KScZr2O6 (space group Amm2), at 4 GPa | DFT (PBEsol) | distance from potassium to the furthest atom in its first coordination sphere 3.619 angstrom | relative volume change -2.827 %
Mg₂CdZnO₄ (space group P4/mmm, No. 123) | PW91 (remark: doubtful: the gap is so narrow that the bands may be inverted) | CBM effective mass 0.19 m_e